Computed values

Compound  Case  Theory  Remark  Result
non-crystalline In-Zn oxide of metal composition In:Zn = 1:2  O atom (of a hydroxyl; neighbours Zn at 2.03 Å (which has 5 O), Zn at 2.05 Å (4 O), In at 2.26 Å (6 O); H at 0.969 Å; 0.97 Å from the defect) at interstitial H (charge +1; as a hydroxyl; nearest metals Zn at 2.4 Å, Zn at 2.4 Å, Zn at 2.5 Å, Zn at 2.6 Å and In at 2.8 Å)  LAK ΔSCF on r2SCAN geometries  a learned potential made the glass; without the cell's charged background, about 0.2 eV higher per unit of positive charge  XPS chemical shift ΔEb of the O 1s level relative to its mean in the defect-free film 2.13 eV
a-InGaZnO (In:Ga:Zn = 2:1:3)  O atom (neighbours In at 2.05 Å (which has 5 O), Zn at 2.16 Å (5 O), In at 2.28 Å (6 O), In at 2.29 Å (6 O)), defect-free, melt-quenched sample 6  LAK ΔSCF on r2SCAN geometries  not checked against measurements; a learned potential made the glass  XPS chemical shift ΔEb of the O 1s level relative to its mean in the defect-free film -0.59 eV
Al2O3 on Si(001)  O atom (bonded to 1 Si at 1.67 Å and 1 Al at 1.85 Å with an angle of 134°; 3.7 Å from the defect's centre; 0.2 Å into the amorphous Al2O3 from the interface) at interstitial H (charge -1; 0.9 Å into the Si from the interface) in a stack  PBEsol ΔSCF on HSE06 geometries  atoms' shifts narrowly missed their lab check; one small model of the interface  EB(O 1s, with defect) − EB(O 1s, same atom without defect) -1.52 eV; initial-state O 1s binding energy shift relative to the same atom in the defect-free structure -1.41 eV; final-state relaxation contribution to the O 1s BE shift vs. the same atom with no defect -0.11 eV
α-quartz GeO2  vacancy–F defect pair (V_O–F_O), charge +1, atom: O with 3 Ge at 1.85 to 2.04 Å, 2.0 Å from the defect  r2SCAN ΔSCF  such values missed their lab check  ΔBE(O 1s) vs. defect-free bulk 1.78 eV; initial-state contribution to the O 1s core-level shift relative to the perfect crystal 2.16 eV; screening contribution to the O 1s binding-energy shift with respect to the pristine crystal -0.38 eV
amorphous InGaZnO4  O atom (of those within 4 Å) whose 1s level changes most at an O vacancy holding one H (charge -1; with two electrons trapped on metals)  r2SCAN ΔSCF  not checked against measurements; a learned potential made the glass; without the cell's charged background, about 0.2 eV higher per unit of positive charge; most sites may ionize in a larger cell; some sites aren't minima in HSE06; some sites include a lasting rearrangement of the glass; most sites are probably less stable than at charge +1  O 1s XPS binding-energy shift from the element's average in the defect-free film (mean over the 7 sites with a bonding environment of 2 In, 1 Ga and 1 Zn) 0.17 eV; mean core-level binding-energy shift ΔEB of O 1s (4 sites bonded to 2 In and 2 Zn, zero at the O average of the defect-free film) -0.49 eV; O 1s XPS binding-energy shift from the element's average in the defect-free film (mean over the 7 sites with a bonding environment of 1 In, 1 Ga and 1 Zn) -0.37 eV; O 1s XPS binding-energy shift from the element's average in the defect-free film (mean over the 5 sites with a bonding environment of 1 In, 1 Ga and 2 Zn) 0.06 eV; mean core-level binding-energy shift ΔEB of O 1s (6 sites bonded to 1 In and 3 Zn, zero at the O average of the defect-free film) -0.81 eV
hydroxylated α-Al2O3(0001), with 5.1 terminal OH and 5.1 bridging OH per nm²  O atom (bonded to H and C; accepting an H bond from O, donating an H bond to O) of intact adsorbed acetylacetone (enol), coverage 0.73 per nm²  r2SCAN ΔSCF on r2SCAN+rVV10 geometries  not checked against measurements; a bond of the surface opens  core-level O 1s binding-energy shift relative to O bonded to H and C in gaseous Hacac 0.78 eV; initial-state part of the O 1s shift (relative to O bonded to H and C in gaseous Hacac) 1.89 eV; final-state (screening) part of the O 1s shift (relative to O bonded to H and C in gaseous Hacac) -1.11 eV
bare Ni(111) slab  O atom (in CO; bonded to C) of reacted Mo(CO)6 (split into C5MoO5 (on Ni) and CO (on Ni)), surface coverage 1.20 nm⁻²  r2SCAN ΔSCF on r2SCAN+rVV10 geometries  not checked against measurements; other products may be lower  O 1s XPS chemical shift (work function of the adsorbate-free surface added) from O bound to C in gas-phase molybdenum hexacarbonyl -4.14 eV; initial-state part of the O 1s shift (relative to O bonded to C in gaseous hexacarbonylmolybdenum, after adding the adsorbate-free surface's work function) -1.15 eV; final-state (screening) part of the O 1s shift (relative to O bonded to C in gaseous hexacarbonylmolybdenum, after adding the adsorbate-free surface's work function) -2.99 eV
amorphous In-Ga-Zn oxide (In:Ga:Zn = 1:1:4)  O atom (neighbours Ga at 1.90 Å (which has 4 O), Zn at 2.03 Å (4 O), Zn at 2.14 Å (4 O), In at 2.17 Å (4 O)), defect-free, quenched sample 6  r2SCAN ΔSCF  not checked against measurements; a learned potential made the glass  XPS chemical shift ΔEb of the O 1s level relative to its mean in the defect-free film 0.33 eV
non-crystalline Al2O3 layer over a non-crystalline InGaZn4O7 underlayer  O atom (bonded to 2 Al at 1.77 to 1.90 Å and 1 Ga at 1.86 Å; 0.4 Å into the amorphous Al2O3 from the interface) in a stack  HSE06 ΔSCF  atoms' shifts narrowly missed their lab check; one small model of the interface  O 1s core-electron binding energy shift (ΔCEBE), with the a-Al2O3 interior average set to zero 0.75 eV
non-crystalline Ga-Zn oxide of metal composition Ga:Zn = 1:2  O atom (of a hydroxyl; neighbours Ga at 1.91 Å (which has 4 O), Zn at 2.02 Å (4 O); H at 0.984 Å; 0.98 Å from the defect) at interstitial H (charge +1; as a hydroxyl; nearest metals Ga at 2.5 Å, Zn at 2.5 Å, Zn at 2.8 Å, Ga at 3.0 Å and Zn at 3.3 Å)  HSE06 ΔSCF on r2SCAN geometries  a learned potential made the glass; includes a lasting rearrangement of the glass; without the cell's charged background, about 0.2 eV higher per unit of positive charge  XPS chemical shift ΔEb of the O 1s level relative to its mean in the defect-free film 1.42 eV
amorphous ZrO2 on amorphous SiO2  O atom (bonded to 1 H at 0.96 Å and 3 Zr at 2.24 to 2.50 Å; bonded to the added H; 1.8 Å into the amorphous ZrO2 from the interface) at interstitial H (charge +1; 0.9 Å into the amorphous ZrO2 from the interface) in a stack  HSE06 ΔSCF  atoms' shifts narrowly missed their lab check; one small model of the interface; includes a wider rearrangement of the stack  O 1s core-level shift with respect to the mean binding energy in the interior of a-ZrO2 without the defect 2.12 eV
amorphous SiO2 on (001) β-Ga2O3  O atom (bonded to 2 Si at 1.60 to 1.61 Å with an angle of 134°; 6.0 Å into the amorphous SiO2 from the interface) in a stack  HSE06 ΔSCF  atoms' shifts narrowly missed their lab check; one small model of the interface; includes this model's interface dipole  ΔBE of O 1s (reference: mean line inside β-Ga2O3) 0.71 eV
hydroxylated wurtzite ZnO(10-10), with 3.0 terminal OH, 3.0 bridging OH and 3.0 H2O per nm²  O atom (in C2H3O2; bonded to C, and to Zn of the surface) of reacted acetic acid (split into C2H3O2 (on Zn) and H (on O)), coverage 0.75 per nm²  r2SCAN ΔSCF on r2SCAN+rVV10 geometries  not checked against measurements; other products may be lower  chemical shift ΔEb of the oxygen 1s binding energy relative to oxygen bonded to carbon in AcOH vapour -1.87 eV; initial-state contribution to the O 1s core-level shift relative to O bonded to C in gas-phase AcOH 0.02 eV; final-state relaxation contribution to the O 1s chemical shift from oxygen bonded to carbon in the free AcOH molecule -1.89 eV
a-InGaZnO (In:Ga:Zn = 3:1:2)  O atom (neighbours Ga at 2.00 Å (which has 4 O), Ga at 2.07 Å (5 O), Zn at 2.14 Å (4 O), In at 2.16 Å (5 O); 2.42 Å from the defect) at an O vacancy holding one H (charge +1; as H on metal; the missing O was bonded to 3 In and 1 Ga; nearest metals Ga at 1.9 Å, In at 2.2 Å, In at 2.3 Å, In at 2.7 Å and Zn at 3.0 Å)  r2SCAN ΔSCF  not checked against measurements; a learned potential made the glass; without the cell's charged background, about 0.2 eV higher per unit of positive charge  XPS chemical shift ΔEb of the O 1s level relative to its mean in the defect-free film 0.17 eV
Al2O3 on gallium-terminated (001) GaAs  O atom (bonded to 2 Al at 1.82 to 1.91 Å and 1 Ga at 1.95 Å; 3.6 Å from the defect's centre; 1.2 Å into the amorphous Al2O3 from the interface) at a Ga dangling bond (backed by two As and one O) with added Cl (charge 0; 0.2 Å into the GaAs from the interface) in a stack  HSE06 ΔSCF  atoms' shifts narrowly missed their lab check; one small model of the interface  EB(O 1s, with defect) − EB(O 1s, same atom without defect) -0.25 eV
HfO2/SiO2 gate stack on Si0.5Ge0.5(001) biaxially strained to Si  O atom (bonded to 2 Si at 1.64 Å with an angle of 163°; 2.4 Å into the amorphous SiO2 from the Si0.5Ge0.5/SiO2 interface at the channel's upper face) in a stack  HSE06 ΔSCF  atoms' shifts narrowly missed their lab check; one small model of the interface; the alloy is an ordered stand-in  O 1s CLS (ref. mean BE inside a-SiO2 on the upper channel surface) 0.08 eV
bare Pt(111) slab  O atom (bonded to H, and to 2 Pt of the surface) of intact adsorbed OH, surface coverage 0.94 nm⁻²  r2SCAN ΔSCF on r2SCAN+rVV10 geometries  not checked against measurements  XPS chemical shift of O 1s vs. O bonded to 2 H in H2O(g) (adsorbate-free surface work function added) -3.71 eV; initial-state O 1s binding energy shift (vs. O bound to 2 H in gaseous H2O, work function of the adsorbate-free surface added) 2.09 eV; final-state (FS) term of the O 1s CLS (ref. O bound to 2 H in H2O gas, adsorbate-free surface WF added) -5.80 eV
amorphous Ga-Zn oxide (Ga:Zn = 2:1)  O atom (of those within 4 Å) whose 1s level changes most at an O vacancy (charge 0)  r2SCAN ΔSCF  not checked against measurements; a learned potential made the glass; some sites include a lasting rearrangement of the glass  mean core-level binding-energy shift ΔEB of O 1s (3 sites bonded to 1 Ga and 3 Zn, zero at the O average of the defect-free film) 0.08 eV
Al0.25Ga0.75N(0001) with an overlayer of Al2O3  O atom (bonded to 2 Al at 1.83 to 1.89 Å and 1 Ga at 1.91 Å; 2.5 Å from the defect's centre; 1.0 Å into the amorphous Al2O3 from the interface at the Ga face (0001) of Al0.25Ga0.75N) at an O vacancy (charge 0; 3.0 Å into the amorphous Al2O3 from the interface at the Ga face (0001) of Al0.25Ga0.75N) in a stack  HSE06 ΔSCF  atoms' shifts narrowly missed their lab check; one small model of the interface; the glass has partly ordered  O 1s core-level shift with respect to the mean binding energy in the interior of a-Al2O3 without the defect -0.91 eV
(0001) face of hexagonal-phase La2O3 after hydroxylation, with OH at an areal density of 10.0 nm⁻²  surface O atom (bonded to 2 La, and to Zr of the adsorbate; 0.2 Å below the adsorbate-free surface's top heavy atom) beside the adsorbed product of the step O-H* + Zr(NEtMe)4 → O-Zr(NEtMe)3* + HNEtMe, surface coverage 0.83 nm⁻²  r2SCAN ΔSCF on r2SCAN+rVV10 geometries  its lab check passed, but had no case like this; one of several forms of this termination; the surface is metastable, as it has a lower form; the substrate's O line converged slowly; the product may have lower forms; a little less sure, as it converged slowly  O 1s core-level shift with respect to the substrate line 0.63 eV; screening component of the substrate-referenced oxygen 1s binding-energy shift 0.18 eV
m-HfO2(001)/a-SiO2 heterostructure  O atom (bonded to 2 Si at 1.62 to 1.65 Å with an angle of 109°; 5.3 Å from the defect's centre; 2.0 Å into the amorphous SiO2 from the interface) at an O vacancy (charge 0; 6.2 Å into the amorphous SiO2 from the interface) in a stack  PBEsol ΔSCF on HSE06 geometries  atoms' shifts narrowly missed their lab check; one small model of the interface; includes this model's interface dipole  shift in the oxygen 1s binding energy from its average in the interior of the monoclinic HfO2 in the structure without the defect 1.50 eV; O 1s binding energy shift due to initial-state effects, taking as reference the mean line inside the defect-free monoclinic HfO2 layer 0.19 eV; final-state component of the O 1s CLS vs. the mean line in the interior of pristine m-HfO2 1.31 eV
Si(110)/SiO2/HfO2 stack  O atom (bonded to 1 H at 0.97 Å and 3 Hf at 2.19 to 2.37 Å; bonded to the added H; 1.1 Å into the amorphous HfO2 from the SiO2/HfO2 interface nearest the channel's lower face) at interstitial H (charge +1; 1.2 Å into the amorphous HfO2 from the SiO2/HfO2 interface nearest the channel's lower face) in a stack  r2SCAN ΔSCF on HSE06 geometries  atoms' shifts narrowly missed their lab check; one small model of the interface; a final state kept from drawing electrons into an empty level; includes this model's interface dipole  ΔEB(O 1s) relative to the average inside the defect-free amorphous SiO2 on the upper channel surface 1.02 eV
amorphous In-Ga-Zn oxide (In:Ga:Zn = 10:1:1)  O atom (of a hydroxyl; neighbours Zn at 2.14 Å (which has 4 O), In at 2.24 Å (6 O), In at 2.38 Å (6 O); H at 0.988 Å; 0.99 Å from the defect) at interstitial H (charge -1; as a hydroxyl; nearest metals In at 2.6 Å, In at 2.6 Å, In at 2.8 Å, In at 2.9 Å and Zn at 2.9 Å)  r2SCAN ΔSCF  a learned potential made the glass; metals trap two of the electrons, and in HSE06 such forms are almost never as stable as charge +1; includes a lasting rearrangement of the glass; without the cell's charged background, about 0.2 eV higher per unit of positive charge  XPS chemical shift ΔEb of the O 1s level relative to its mean in the defect-free film 1.14 eV
non-crystalline Ga-Zn oxide of metal composition Ga:Zn = 5:1  O atom (neighbours Ga at 1.93 Å (which has 4 O), Ga at 1.95 Å (5 O), Ga at 1.95 Å (3 O), Zn at 2.37 Å (6 O); 2.67 Å from the defect) at an O vacancy (charge 0; the missing O was bonded to 3 Ga; nearest metals Ga at 1.5 Å, Ga at 1.6 Å, Ga at 2.8 Å, Ga at 3.1 Å and Ga at 3.7 Å)  r2SCAN ΔSCF  not checked against measurements; a learned potential made the glass  XPS chemical shift ΔEb of the O 1s level relative to its mean in the defect-free film 0.19 eV
non-crystalline Ga-Zn oxide of metal composition Ga:Zn = 1:1  O atom (neighbours Ga at 1.87 Å (which has 4 O), Ga at 1.88 Å (4 O), Ga at 2.03 Å (3 O); 2.61 Å from the defect) at an O vacancy holding one H (charge -1; as H on metal; the missing O was bonded to 2 Ga and 1 Zn; nearest metals Ga at 1.7 Å, Ga at 2.0 Å, Zn at 2.2 Å, Ga at 3.6 Å and Ga at 3.6 Å)  LAK ΔSCF on r2SCAN geometries  not checked against measurements; a learned potential made the glass; metals trap two of the electrons; without the cell's charged background, about 0.2 eV higher per unit of positive charge  XPS chemical shift ΔEb of the O 1s level relative to its mean in the defect-free film -0.14 eV
a-InGaZnO (In:Ga:Zn = 2:3:1)  O atom (of a hydroxyl; neighbours Ga at 1.87 Å (which has 4 O), In at 2.26 Å (5 O), In at 2.45 Å (5 O); H at 1.032 Å; 1.03 Å from the defect) at interstitial H (charge -1; as a hydroxyl; nearest metals Ga at 2.3 Å, Ga at 2.4 Å, In at 2.7 Å, In at 2.8 Å and In at 3.0 Å)  HSE06 ΔSCF on r2SCAN geometries  a learned potential made the glass; metals trap two of the electrons, and in HSE06 such forms are almost never as stable as charge +1; includes a lasting rearrangement of the glass; without the cell's charged background, about 0.2 eV higher per unit of positive charge  XPS chemical shift ΔEb of the O 1s level relative to its mean in the defect-free film 1.36 eV
amorphous Al2O3 on amorphous In3GaZn2O8  O atom (bonded to 1 W at 1.77 Å and 1 Zn at 2.22 Å with an angle of 101°; bonded to the added W; 6.4 Å into the amorphous In3GaZn2O8 from the other interface) at W on In's site with added H (charge +4; 7.1 Å into the amorphous In3GaZn2O8 from the interface) in a stack  r2SCAN ΔSCF on HSE06 geometries  atoms' shifts narrowly missed their lab check; one small model of the interface; includes a wider rearrangement of the stack  O 1s core-level shift with respect to the mean binding energy in the interior of a-In3GaZn2O8 without the defect 1.35 eV
TiN(111) with a complete NH monolayer at the would-be N positions  O atom (bonded to 2 O, and to Ti of the surface) of intact adsorbed O3, surface coverage 1.08 nm⁻²  r2SCAN ΔSCF on r2SCAN+rVV10 geometries  not checked against measurements; an idealized termination; at best metastable, as a reacted form is lower; a bond of the surface opens  core-level O 1s binding-energy shift (relative to O bonded to 2 O in gaseous O3, after adding the adsorbate-free surface's work function) -10.80 eV; initial-state part of the O 1s shift (relative to O bonded to 2 O in gaseous O3, after adding the adsorbate-free surface's work function) -6.23 eV; final-state (screening) part of the O 1s shift (relative to O bonded to 2 O in gaseous O3, after adding the adsorbate-free surface's work function) -4.57 eV
(001)Si/SiO2 structure  O atom (bonded to 2 Si at 1.62 to 1.64 Å with an angle of 167°; 3.8 Å from the defect's centre; 1.1 Å into the amorphous SiO2 from the interface) at a Si dangling bond (backed by three Si, a model of the Pb1 centre) with added Br (charge 0; at the interface) in a stack  r2SCAN ΔSCF on HSE06 geometries  atoms' shifts narrowly missed their lab check; one small model of the interface  EB(O 1s, with defect) − EB(O 1s, same atom without defect) -0.14 eV
a-InGaZnO (In:Ga:Zn = 2:1:2)  O atom (neighbours Ga at 1.87 Å (which has 4 O), In at 2.08 Å (5 O), In at 2.19 Å (6 O); 3.76 Å from the defect) at an O vacancy (charge 0; the missing O was bonded to 2 In, 1 Ga and 1 Zn; nearest metals Zn at 1.5 Å, Ga at 1.6 Å, In at 2.7 Å, In at 2.7 Å and Zn at 3.2 Å)  r2SCAN ΔSCF  not checked against measurements; a learned potential made the glass  XPS chemical shift ΔEb of the O 1s level relative to its mean in the defect-free film 0.02 eV
(001)Si/Si4O5N2 structure  O atom (bonded to 2 Si at 1.64 to 1.70 Å with an angle of 152°; 2.5 Å from the defect's centre; 2.7 Å into the amorphous Si4O5N2 from the interface) at an O vacancy with added F (charge +1; 0.3 Å into the amorphous Si4O5N2 from the interface) in a stack  HSE06 ΔSCF  atoms' shifts narrowly missed their lab check; one small model of the interface  EB(O 1s, with defect) − EB(O 1s, same atom without defect) 0.95 eV
bare W(110)  O atom (in C5H7O2; bonded to C, and to 2 W of the surface) of the adsorbed product of the step Cu(acac)2 → Cu(acac)* + acac*, coverage 0.88 per nm²  PBEsol ΔSCF on r2SCAN+rVV10 geometries  not checked against measurements; the product may have lower forms  XPS chemical shift of O 1s vs. O bonded to 2 H in H2O(g) (adsorbate-free surface work function added) -3.13 eV